Calculated properties

With PET-OMat-S (machine-learned potential), we obtain for a neutral Mg vacancy (V_Mg) (next to 6 Ga, 2 In and 4 Mg) in monoclinic Mg6InGa5 (C2/m, no. 12) (24-site supercell, all Δμ = 0 relative to the elemental phases) an E_form of 0.45 eV.
With HSE, we obtain for a neutral In-on-As antisite in In4AsSb3 (I-42m) (32-atom cell, from the pure elements) (remark: doubtful: it includes the strain energy of another functional's geometry) an E_form of 2.04 eV.
With HSE, we obtain for a neutral Hf vacancy (V_Hf) (next to 2 Hf, 5 Sc and 5 Zr) in triclinic Sc3Hf4Zr4 (P-1, no. 2) (44-site supercell, all Δμ = 0 relative to the elemental phases) (remark: doubtful: it includes the strain energy of another functional's geometry) an E_form of 2.02 eV.
With HSE, we obtain for a neutral Au-on-Ag antisite (site 6 of 7) in AuAg14Zn (Amm2) (32-atom cell, from the pure elements) (remark: doubtful: it includes the strain energy of another functional's geometry) an E_form of -0.19 eV.
Calculations on a neutral Si vacancy (V_Si) (next to 3 Si and 1 Sn) in rhombohedral Sn4GeSi3 (R3m, no. 160) (32-site supercell, all Δμ = 0 relative to the elemental phases) with r²SCAN yield an E_form of -0.33 eV.
Calculations on neutral antisite Se on the S sublattice (Se_S) (site 5 of 5) in monoclinic Pb5SnS5Se (Pm, no. 6) (24-site supercell, all Δμ = 0 relative to the elemental phases) with LDA (remark: doubtful: it includes the strain energy of another functional's geometry) yield an E_form of 0.09 eV.
With optPBE-vdW, we obtain for neutral antisite Ga on the Cu sublattice (Ga_Cu) (next to 8 Cu and 4 Ga) in tetragonal AuCu5Ga2 (I4/mmm, no. 139) (32-site supercell, all Δμ = 0 relative to the elemental phases) (remark: doubtful: it includes the strain energy of another functional's geometry) an E_form of 0.26 eV.
With LDA, we obtain for a neutral Ga vacancy (V_Ga) in monoclinic In5Ga2Sn4 (C2/m, no. 12) (33-site supercell, all Δμ = 0 relative to the elemental phases) (remark: doubtful: it includes the strain energy of another functional's geometry) an E_form of 0.34 eV.
Calculations on neutral interstitial C (C_i) in tetragonal VIrRh2 (P4/mmm, no. 123) (32-site supercell, all Δμ = 0 relative to the elemental phases) with rev-vdW-DF2 (remark: doubtful: it includes the strain energy of another functional's geometry) yield an E_form of 1.42 eV.
Calculations on a neutral Zn-on-Mg antisite (12-fold site) in SrMg8Zn4 (C2/m) (26-atom cell, from the pure elements) with GGA-PBEsol yield an E_form of -0.07 eV.
With optB88-vdW, we obtain for a neutral Hf vacancy in Hf2PdH2 (I4/mmm) (25-atom cell, from the pure elements) (remark: doubtful: it includes the strain energy of another functional's geometry) an E_form of 1.55 eV.
Calculations on the neutral H self-interstitial (H_i) in orthorhombic ScCoH3 (Cmcm, no. 63) (40-site supercell, all Δμ = 0 relative to the elemental phases) with MACE-MPA-0 (machine-learned potential) yield an E_form of -0.19 eV.
Calculations on a neutral Sn vacancy (V_Sn) (4-fold site) in tetragonal La2Ir4Sn3Ge (P-4m2, no. 115) (30-site supercell, all Δμ = 0 relative to the elemental phases) with HSE (remark: doubtful: it includes the strain energy of another functional's geometry) yield an E_form of 1.06 eV.
Calculations on the neutral Cd self-interstitial (Cd_i) in orthorhombic CsCdZn3As3 (Pmm2, no. 25) (32-site supercell, all Δμ = 0 relative to the elemental phases) with PET-MAD-S 1.6 (machine-learned potential) yield an E_form of 1.68 eV.
Calculations on neutral antisite Ta on the Mo sublattice (Ta_Mo) in trigonal TaMoS3Se (P-3m1, no. 164) (36-site supercell, all Δμ = 0 relative to the elemental phases) with BEEF-vdW (remark: doubtful: it includes the strain energy of another functional's geometry) yield an E_form of -0.69 eV.
With r²SCAN+SOC, we obtain for the neutral C self-interstitial (C_i) in trigonal Ta4NbV3C4 (P3m1, no. 156) (48-site supercell, all Δμ = 0 relative to the elemental phases) an E_form of -0.62 eV.
Calculations on a neutral Te vacancy (site 9 of 9) in BiSb5Te9 (P3m1) (45-atom cell, from the pure elements) with r²SCAN+D3(BJ) yield an E_form of 1.74 eV.
Calculations on a neutral Cd vacancy (V_Cd) (site 3 of 4) in triclinic Cd4Zn2S3Te3 (P1, no. 1) (24-site supercell, all Δμ = 0 relative to the elemental phases) with GGA-PBEsol yield an E_form of 2.56 eV.
Calculations on a neutral Ta vacancy (V_Ta) (9-fold site) in tetragonal Ta3Cu2 (I4/mmm, no. 139) (25-atom supercell, Cu-rich conditions) with GGA-PBEsol yield an E_form of 2.88 eV.
Calculations on a neutral W vacancy (V_W) (site 3 of 3) in monoclinic W3Si5C8 (Cm, no. 8) (32-site supercell, all Δμ = 0 relative to the elemental phases) with r²SCAN+SOC (remark: doubtful: it includes the strain energy of another functional's geometry) yield an E_form of 1.04 eV.
With GGA-PBEsol, we obtain for neutral interstitial O (O_i) in cubic MgLaScIn (F-43m, no. 216) (32-site supercell, all Δμ = 0 relative to the elemental phases) an E_form of -4.62 eV.
With PET-MAD-S 1.6 (machine-learned potential), we obtain for a neutral Sn vacancy (V_Sn) (site 1 of 3) in monoclinic BaSn5Te6 (C2/m, no. 12) (36-site supercell, all Δμ = 0 relative to the elemental phases) an E_form of 0.66 eV.
Calculations on neutral antisite Fe on the Ta sublattice (Fe_Ta) in cubic TaFe (Pm-3m, no. 221) (32-atom supercell, Ta-rich conditions) with GGA-PBEsol yield an E_form of 0.91 eV.
Calculations on a neutral C vacancy (V_C) (site 1 of 3) in monoclinic HfZr4C5 (C2/m, no. 12) (30-site supercell, all Δμ = 0 relative to the elemental phases) with MACE-MPA-0 (machine-learned potential) yield an E_form of 0.85 eV.